First-principles data

r2SCAN+rVV10 predicts that one Kr atom in GeS2 (amorphous) (static structure, most stable location in one simulation box, center-to-nearest-atom distance in undisturbed glass: 3.35 Å, shortest contact: Kr···S 3.43 Å) (remark: a learned potential made the glass) has a q_Bader(Kr) of 0.00 e, a maximum displacement magnitude among the glass matrix atoms of 0.15 Å and a strain energy E_strain of the host glass of 0.03 eV.
r2SCAN+rVV10 predicts that W(NtBu)2(NMe2)2 adsorbed on bare rutile TiO2(110) (molecular adsorption, coverage 0.65 nm⁻²) (remark: partly dissociated, with a bond stretched by over 18%; at best metastable, as a reacted form is lower in r2SCAN+rVV10) has a shortest bond length between an W atom of the adsorbate and an O atom of the surface of 2.10 Å, a shortest bond length between an N atom of the adsorbate and an Ti atom of the surface of 2.06 Å, a largest change in W-N bond length on adsorption of 0.494 Å, a largest change in C-N bond length on adsorption of 0.031 Å and a largest change in C-H bond length on adsorption of -0.012 Å.
r2SCAN ΔSCF on r2SCAN+rVV10 geometries gives a Ta atom (in C10H31N5Ta, which has no bond to the surface; bonded to 5 N) of reacted Ta(NMe2)5 (turned into C10H31N5Ta (with H from the slab, with no bond to the surface)) on β-Si3N4(0001) with 6.0 OH and 6.0 NH per nm² (coverage 0.67 per nm²) (remark: its lab check passed, but had no case like this; the surface is metastable, as it has a lower form; its calibration, in a metal, may not carry over; other products may be lower; less sure for a transition metal in a compound) an E_B(Ta 4f7/2) (adsorbate-free surface E_vac = 0, calibrated to one experimental line) of 30.96 eV.
r2SCAN ΔSCF on HSE06+D3(BJ) geometries gives an O atom (bonded to 1 H at 0.97 Å and 2 Hf at 2.11 to 2.16 Å; bonded to the added H; 0.8 Å into the amorphous HfO2 from the interface) at a Se vacancy with added 2 H (charge +2; 1.3 Å into the monolayer WSe2 from the interface) in a stack of amorphous HfO2 film on a monolayer of WSe2 (remark: atoms' shifts narrowly missed their lab check; one small model of the interface) a ΔE_B(O 1s) referenced to the average line position inside the a-HfO2 layer without the defect of 1.76 eV.
rev-vdW-DF2 predicts that the band of the scissor of CH2 bonded to three Ru (one mode per cell) at the reacting site after the step Me* → CH2* + H* (earlier: Me is adsorbed alone) on clean (0001) surface of ruthenium (supercell cross-section 1.0 nm²) (remark: not checked against measurements; the product may have lower forms) has an absolute IR intensity A per cell (E-field perpendicular to the surface) of 4.2 km/mol.
optB88-vdW//rev-vdW-DF2 predicts that the reaction CHCHCC* → C2H2* + C2* on Si/Ti-terminated C54-TiSi2(131) (axes a < b < c) (remark: not checked against measurements) has an energy change of the surface reaction, each species adsorbed on its own of 0.08 eV.
HSE06 (partly with r2SCAN force constants) + T-matrix and Boltzmann transport predicts that a tin atom occupying a carbon lattice site in zincblende carborundum (q = +2, S = 2/2, without phonon–carrier scattering, n_def = 1×10²⁰ cm⁻³) (remark: the same calculation in r2SCAN missed its lab check on dopants that give free carriers; the defect's scattering is probably a little low; leaves out scattering by the defect's spin or reorientation; may not be converged in the phonon mesh; rough, as its electronic state depends on the k-points) has a relative decrease in lattice thermal conductivity κ_L at room temperature of 72 % and an added lattice thermal resistivity Δ(1/κ_L) at room temperature of 4.7 m K/kW.
RPBE on r2SCAN geometries predicts that Fe on Ta's site in TaSi2 [P6222] (rich limits set by the pure elements or spontaneous vacancies, ignoring other compounds) (remark: not checked against measurements) has a Fe impurity formation energy in the Ta-rich limit, referenced to bulk Fe of 1.68 eV and a Fe impurity formation energy in the Si-rich limit, referenced to bulk Fe of 0.35 eV.
hybrid DFT (HSE06) predicts that nickel interstitial migration in bromellite (beryllia) (path: the lowest for long-range travel within one plane, charge 0) (remark: a rival form or path lies close; not checked against measurements) has a lowest eigenvalue of the saddle-point elastic dipole tensor relative to the orientation-averaged ground state (positive for lattice expansion) of -7.0 eV, an intermediate principal value of the saddle-point elastic dipole tensor relative to the orientation-averaged ground state (positive = expansive) of -1.0 eV and a max. principal value of the migration dipole tensor, transition state minus orientational average of the ground state (> 0 for expansion) of 8.4 eV.
ωB97M-V without VV10//ωB97X-D3(BJ) gives gaseous TaCl4(hfac) (name: tetrachloro(hexafluoroacetylacetonato)tantalum) (remark: not checked against measurements) a static isotropic electronic polarizability α_iso of 26.0 Å3.
HSE06 on r2SCAN+rVV10 geometries gives europium-doped HfO2, antipolar orthorhombic phase (Pbca), 6.25% of cation sites doped, 1.56% of oxygen sites vacant as compensation (stress-free, Hf30Eu2O63 SQS supercell, one configuration) (remark: not checked against measurements; 4f levels left out) a highest occupied electronic level measured from that of the polar Pca2_1 structure, with energies lined up at the anions of -0.11 eV and a conduction band minimum relative to that of the polar Pca21 phase (aligned at the anions) of 0.57 eV.
LAK on r2SCAN geometries predicts that an O atom (bonded to 1 Ga and 2 Zn at 1.85 to 1.94 Å) in non-crystalline Ga-Zn oxide of metal composition Ga:Zn = 1:2 (quenched structure 5, no defects) (remark: such values missed their lab check; a learned potential made the glass) has a C_Q(¹⁷O) of 3.85 MHz.
optB86b-vdW on r2SCAN geometries predicts that indium diffusion via vacancies in AlOs [Pm-3m, #221] (occupying the Al lattice site, associated with a missing Al atom) (remark: not checked against measurements; in the lowest pair an atom of Os has filled the Al vacancy and left its own site empty) has a vacancy–solute binding energy, positive for attraction of 0.61 eV.
DFT (r2SCAN) gives P on Ge's site next to a vacancy of O in α-quartz GeO2 [P3121] (charge -1, C1 symmetry, local vibrational mode: the highest of 7, mainly a stretch of O-P) a mode kinetic energy fraction on O at 1.48 Å from the defect's P of 0.56, a proportion of the vibrational mode's kinetic energy localised on the phosphorus of the defect of 0.41 and an angle of the mode eigenvector to the crystallographic c axis at the defect's phosphorus atom of 80 deg.
DD-PBE0 on HSE06 geometries predicts that Ti on Hf's site next to interstitial H in HfZrO4 [Pc] (polar orthorhombic phase, Hf and Zr in alternate (001) planes, charge -2, spin 1/2, about C1 symmetry, nucleus: H with 1 Zr at 1.96 Å, 1 Hf at 1.98 Å and 2 O at 2.13 to 2.15 Å, part of the defect, 2.59 Å from the atom with the most spin) has an isotropic hyperfine constant a of the ¹H nucleus of -1.77 MHz, a T(¹H) (A∥ = A_iso + 2T) of 4.91 MHz and a spin-up minus spin-down electron count in the atom's Voronoi cell of 0.007 electrons.
r2SCAN ΔSCF on r2SCAN+rVV10 geometries gives an I atom (bonded to Si of the surface) of reacted TiI4 (split into I2Ti (on Ni and Si), I (on Si) and I (on Ni)) on bare NiSi(010), in the setting Pnma, whose b is the shortest axis (coverage 0.89 per nm²) (remark: not checked against measurements; the thin slab distorts; the surface is metastable, as it has a lower form; other products may be lower) a core-level I 3d5/2 binding-energy shift (relative to I bonded to Ti in gaseous titanium tetraiodide, after adding the adsorbate-free surface's work function) of -2.22 eV, an initial-state part of the I 3d5/2 shift (relative to I bonded to Ti in gaseous titanium tetraiodide, after adding the adsorbate-free surface's work function) of -0.01 eV and a final-state (screening) part of the I 3d5/2 shift (relative to I bonded to Ti in gaseous titanium tetraiodide, after adding the adsorbate-free surface's work function) of -2.21 eV.